Relaxed structures from a DFT study of the aqueous cleavage of the Si-N bond of Si(NHSiH3)F2-NHSiH3 (a cluster model of silicon nitride) by H3PO4 with H3O⁺; 3 further explicit waters, its parts already together

They can include metastable forms and fragments. Learned potentials proposed many of the starting structures.

The reactants' complex (2 F, 20 H, 2 N, 8 O, 1 P and 3 Si atoms, charge +1, singlet), relaxed in B3LYP-D4 in a continuum of water:
36
pbc="F F F"
F 2.931 -1.581 -0.27
Si 2.007 -1.021 0.926
F 2.863 -1.397 2.239
N 0.536 -1.821 1.038
Si -0.213 -2.679 2.358
N 1.903 0.666 0.711
Si 3.193 1.846 0.888
O -2.537 -0.26 0.959
P -2.72 -0.741 -0.513
O -2.99 0.487 -1.436
O -4.05 -1.582 -0.519
O -1.614 -1.627 -0.99
O -0.849 1.651 1.247
O -1.19 2.334 -1.381
O 0.108 -1.201 -2.748
O 1.106 1.019 -2.046
H -0.111 -1.684 0.249
H -0.731 -1.764 3.407
H 0.774 -3.586 2.99
H -1.34 -3.459 1.8
H 1.474 0.904 -1.134
H 3.251 2.386 2.268
H 4.464 1.158 0.565
H 2.96 2.964 -0.056
H -1.858 0.493 1.125
H -2.289 1.231 -1.451
H -4.842 -1.13 -0.175
H -1.058 2.297 1.94
H -0.966 2.119 0.386
H 0.979 1.033 0.997
H -0.342 1.997 -1.76
H -1.381 3.181 -1.812
H -0.634 -1.384 -2.032
H 0.772 -1.91 -2.679
H 1.828 1.365 -2.596
H 0.567 -0.305 -2.495

The products' complex (2 F, 20 H, 2 N, 8 O, 1 P and 3 Si atoms, charge +1, singlet), relaxed in B3LYP-D4 in a continuum of water:
36
pbc="F F F"
F -0.648 -0.547 -3.212
Si -0.34 -0.898 -1.654
F 0.559 -2.251 -2.159
N 1.222 -0.205 -0.945
Si 2.684 -1.267 -0.716
N -0.831 -0.623 2.991
Si 0.357 -2.012 3.018
O -2.809 1.273 0.623
P -1.37 1.486 0.032
O -0.266 1.246 1.021
O -1.203 0.559 -1.204
O -1.473 2.953 -0.479
O -1.33 -1.838 -0.712
O 1.963 1.888 -2.698
O 0.61 3.98 -1.533
O -3.06 -1.237 1.307
H 1.508 0.587 -1.578
H 3.244 -1.558 -2.046
H 2.281 -2.466 0.035
H 3.618 -0.441 0.079
H -3.004 0.328 0.924
H 1.675 -1.41 3.292
H -0.095 -2.919 4.088
H 0.271 -2.614 1.677
H -0.955 -0.174 3.908
H -3.923 -1.68 1.284
H 1.194 4.38 -0.869
H -0.548 0.131 2.307
H -1.77 -0.928 2.661
H -1.114 -2.784 -0.72
H -0.617 3.359 -0.884
H 1.664 1.719 -3.607
H 1.142 3.261 -1.955
H 2.925 2.003 -2.767
H -2.533 -1.588 0.549
H 0.971 0.286 -0.06

An intermediate (2 F, 20 H, 2 N, 8 O, 1 P and 3 Si atoms, charge +1, singlet), relaxed in B3LYP-D4 in a continuum of water:
36
pbc="F F F"
F -1.234 -1.057 -2.167
Si -1.086 0.307 -1.189
F -2.704 0.538 -1.206
N -0.053 1.082 -2.305
Si 0.449 0.464 -3.851
N -0.974 1.811 0.068
Si -1.776 1.594 1.679
O -0.557 -0.611 0.134
P 0.142 -1.982 0.404
O -0.866 -3.138 0.149
O 0.397 -1.995 1.949
O 1.373 -2.168 -0.423
O -3.282 -2.605 0.857
O 1.77 0.038 2.903
O 1.937 1.547 0.63
O 2.986 -0.285 -0.756
H 0.313 2.004 -2.077
H 1.298 1.517 -4.466
H 1.257 -0.776 -3.732
H -0.692 0.188 -4.758
H -1.317 2.663 -0.391
H -2.847 0.587 1.561
H -0.737 1.173 2.635
H -2.338 2.909 2.057
H 2.498 2.33 0.744
H -1.825 -2.962 0.459
H 0.939 -1.23 2.322
H -3.535 -2.996 1.709
H -3.342 -1.645 0.994
H 0.037 1.964 0.235
H 2.633 -0.215 3.271
H 1.29 0.46 3.635
H 2.317 -1.089 -0.655
H 1.899 1.106 1.516
H 3.052 -0.05 -1.697
H 2.576 0.523 -0.235

An intermediate (2 F, 20 H, 2 N, 8 O, 1 P and 3 Si atoms, charge +1, singlet), relaxed in B3LYP-D4 in a continuum of water:
36
pbc="F F F"
F -1.343 -0.99 -2.042
Si -1.071 0.377 -1.098
F -2.682 0.634 -0.954
N -0.087 1.091 -2.294
Si 0.336 0.402 -3.834
N -0.82 1.893 0.117
Si -1.837 1.952 1.615
O -0.441 -0.55 0.178
P 0.05 -1.976 0.507
O -1.057 -3.033 0.329
O 0.539 -1.949 1.957
O 1.152 -2.412 -0.49
O -3.267 -2.434 1.421
O 1.191 0.204 2.929
O 2 1.484 0.74
O 2.979 -0.627 -0.827
H 0.328 2.003 -2.111
H 1.212 1.394 -4.508
H 1.085 -0.872 -3.698
H -0.847 0.155 -4.695
H -0.966 2.766 -0.405
H -3.063 2.693 1.26
H -2.14 0.575 2.045
H -1.063 2.674 2.647
H 2.658 2.193 0.804
H -1.958 -2.821 0.798
H 0.842 -0.995 2.402
H -3.264 -1.474 1.577
H -3.379 -2.831 2.3
H 0.189 1.889 0.368
H 1.564 0.741 2.172
H 1.91 0.1 3.572
H 3.085 -0.396 -1.765
H 2.395 0.798 0.154
H 1.91 -1.741 -0.637
H 3.86 -0.916 -0.534

An intermediate (2 F, 20 H, 2 N, 8 O, 1 P and 3 Si atoms, charge +1, singlet), relaxed in B3LYP-D4 in a continuum of water:
36
pbc="F F F"
F 0.847 -1.059 2.11
Si -0.492 -0.642 1.133
F -1.534 -1.207 2.334
N -0.355 -2.427 0.379
Si -1.204 -2.778 -1.181
N -0.445 1.115 1.966
Si -1.311 2.476 1.141
O 0.552 -0.024 -0.144
P 1.966 0.041 -0.718
O 2.873 0.994 0.127
O 2.501 -1.446 -0.526
O 1.995 0.484 -2.143
O 3.08 0.403 2.627
O -1.831 -0.216 0.12
O 0.033 1.567 -3.29
O -2.102 0.881 -2.261
H -0.678 -3.086 1.099
H -0.761 -1.79 -2.178
H -0.777 -4.139 -1.58
H -2.656 -2.752 -0.931
H 2.279 -0.154 2.702
H -0.937 3.7 1.887
H -0.834 2.561 -0.247
H -2.759 2.235 1.256
H -0.804 1.014 2.924
H -0.894 1.256 -2.825
H 3.412 -1.61 -0.825
H 0.541 1.377 2.095
H 2.973 0.787 1.124
H 2.927 1.159 3.216
H 0.115 2.531 -3.187
H -1.972 0.448 -1.365
H -2.697 -0.402 0.509
H 0.838 1.127 -2.801
H -2.537 0.217 -2.819
H 0.646 -2.64 0.272

An intermediate (2 F, 20 H, 2 N, 8 O, 1 P and 3 Si atoms, charge +1, singlet), relaxed in B3LYP-D4 in a continuum of water:
36
pbc="F F F"
F 2.359 0.971 0.504
Si 0.924 0.501 -0.212
F 1.39 1.092 -1.725
N 1.74 -1.195 -0.637
Si 0.713 -2.54 -1.304
N 0.177 2.216 0.219
Si -0.267 2.615 1.93
O -0.583 -0.105 -0.831
P -1.996 0.307 -1.327
O -2.267 1.756 -1.115
O -3.006 -0.657 -0.603
O -2.121 -0.152 -2.822
O -0.051 0.767 -4.108
O 0.412 -0.158 1.405
O 2.074 -0.727 3.268
O -1.923 -1.359 1.728
H 2.504 -1.002 -1.297
H 0.204 -2.121 -2.619
H -0.338 -2.849 -0.321
H 1.633 -3.691 -1.451
H 0.836 2.922 -0.132
H 0.89 2.339 2.799
H -1.454 1.815 2.277
H -0.59 4.059 1.934
H 2.226 -1.533 0.204
H -2.381 -1.053 2.528
H -2.699 -0.94 0.307
H -0.682 2.339 -0.356
H 0.368 0.104 -4.68
H -1.362 0.195 -3.404
H -0.457 -0.645 1.528
H 1.073 -0.387 2.15
H 0.566 0.885 -3.358
H 2.169 0.023 3.878
H 1.77 -1.465 3.821
H -1.85 -2.324 1.822

An intermediate (2 F, 20 H, 2 N, 8 O, 1 P and 3 Si atoms, charge +1, singlet), relaxed in B3LYP-D4 in a continuum of water:
36
pbc="F F F"
F -0.193 -0.804 2.512
Si 0.361 -0.88 0.903
F 0.747 -0.938 -0.783
N -1.369 -1.387 0.421
Si -1.67 -2.167 -1.204
N 1.566 -2.026 1.247
Si 2.72 -2.742 0.161
O 1.456 2.874 -0.275
P 0.301 2.195 0.37
O -0.888 2.054 -0.644
O -0.176 3.018 1.614
O 0.63 0.778 0.915
O -2.921 1.008 0.637
O 1.177 0.26 -3.186
O 2.257 2.44 -2.612
O -1.726 1.481 3.075
H -1.73 -1.998 1.168
H -3.051 -2.687 -1.115
H -1.567 -1.118 -2.23
H -0.701 -3.263 -1.365
H 1.647 -2.305 2.224
H 3.569 -1.726 -0.509
H 3.587 -3.619 0.987
H 2.075 -3.567 -0.89
H -1.994 -0.546 0.493
H 0.313 0.404 -3.605
H -0.775 2.506 2.248
H -1.751 1.715 -0.243
H -3.864 1.13 0.451
H -2.77 1.25 1.579
H 0.984 -0.178 -2.33
H 1.815 1.52 -2.886
H 3.225 2.325 -2.608
H 1.949 2.637 -1.636
H -1.227 0.642 3.143
H -2.006 1.714 3.973

An intermediate (2 F, 20 H, 2 N, 8 O, 1 P and 3 Si atoms, charge +1, singlet), relaxed in B3LYP-D4 in a continuum of water:
36
pbc="F F F"
F -0.616 -0.866 3.309
Si -0.994 -0.133 1.91
F -2.643 -0.12 2.329
N -1.446 -1.363 0.593
Si -2.767 -2.571 0.963
N -0.998 1.546 1.642
Si -2.362 2.623 1.675
O 0.738 -0.3 1.432
P 1.7 -0.125 0.271
O 1.287 -1.141 -0.827
O 3.117 -0.417 0.829
O 1.72 1.309 -0.302
O -0.163 2.084 -1.749
O 2.954 -1.313 -2.721
O -2.267 0.343 -1.496
O 4.971 -0.443 -0.992
H -1.77 -0.786 -0.228
H -4.059 -1.909 0.719
H -2.542 -3.678 0.009
H -2.591 -3.023 2.354
H -0.116 1.979 1.376
H -2.977 2.734 3.021
H -1.849 3.958 1.277
H -3.418 2.216 0.715
H 1.931 -1.238 -1.641
H -0.615 -1.851 0.235
H 3.878 -0.404 0.154
H -0.944 1.48 -1.661
H 0.912 1.628 -0.905
H -0.473 2.954 -1.45
H 3.781 -1.06 -2.249
H 3.096 -2.222 -3.029
H -2.481 -0.095 -2.335
H -3.081 0.809 -1.239
H 5.364 0.425 -1.185
H 5.722 -1.03 -0.801

An intermediate (2 F, 20 H, 2 N, 8 O, 1 P and 3 Si atoms, charge +1, singlet), relaxed in B3LYP-D4 in a continuum of water:
36
pbc="F F F"
F 3.48 0.31 -0.885
Si 1.87 0.162 -0.91
F 1.092 0.404 -2.315
N 2.008 -1.675 -1.328
Si 2.602 -2.809 -0.034
N 1.712 2.058 -0.607
Si 0.07 2.82 -0.891
O 0.119 1.559 1.954
P 0.69 0.105 1.979
O 1.857 -0.038 2.869
O -0.462 -0.893 2.305
O 1.066 -0.223 0.469
O -2.086 -1.492 0.409
O -2.364 2.001 2.022
O -0.644 -2.467 -1.766
O -3.483 0.77 -0.164
H 2.567 -1.79 -2.185
H 3.166 -3.982 -0.732
H 3.627 -2.101 0.754
H 1.427 -3.17 0.778
H 2.051 2.293 0.335
H -0.078 3.921 0.077
H 0.118 3.318 -2.279
H -0.947 1.772 -0.728
H -0.911 1.697 1.987
H -2.818 1.575 1.255
H -1.128 -1.115 1.558
H 2.387 2.522 -1.231
H -2.721 -2.169 0.694
H -1.038 -2.089 -2.567
H -2.777 1.622 2.814
H -2.631 -0.7 0.164
H 1.037 -1.992 -1.59
H -1.179 -2.104 -1.022
H -3.227 1.204 -0.994
H -4.451 0.696 -0.199

The reactants' complex (2 F, 20 H, 2 N, 8 O, 1 P and 3 Si atoms, charge +1, singlet), relaxed in B3LYP-D4 in a continuum of water:
36
pbc="F F F"
F -0.223 -2.725 0.646
Si 0.229 -2.169 -0.796
F 0.436 -3.488 -1.686
N 1.726 -1.383 -0.739
Si 3.335 -2.073 -0.93
N -1.076 -1.211 -1.345
Si -1.346 -0.707 -3.025
O 0.82 2.673 -0.799
P 0.092 2.046 0.405
O 1.061 1.053 1.084
O -1.208 1.279 -0.012
O -0.353 3.211 1.287
O -2.443 0.173 3.012
O -2.003 2.847 3.074
O 2.05 1.141 -2.386
O 0.169 -0.538 2.762
H 1.714 -0.562 -0.119
H 3.371 -2.822 -2.205
H 3.686 -2.99 0.183
H 4.287 -0.941 -0.956
H -1.955 -1.48 -0.885
H -2.23 -1.675 -3.712
H -1.97 0.634 -3.028
H -0.015 -0.668 -3.67
H 1.313 2.037 -1.461
H 0.67 0.372 1.816
H -1.094 0.389 -0.455
H -2.921 -0.208 3.767
H -2.827 3.324 2.883
H -2.953 -0.091 2.228
H -1.09 3.045 2.068
H -2.24 1.882 3.081
H 1.683 1.169 -3.285
H 1.904 0.225 -2.074
H -0.794 -0.334 2.883
H 0.195 -1.435 2.389
